r2SCAN meta-GGA predicts that amorphous In2O3–GeO2–WO3 (41.8 mol% In2O3, 31.2 mol% GeO2, 27 mol% WO3) (remark: a learned potential made the glass) has a DC dielectric constant of 13.115.